Simulation summary

Al3PAs2 (Cc) | DFT (PBEsol) | shortest nearest-neighbor distance: 2.376 Å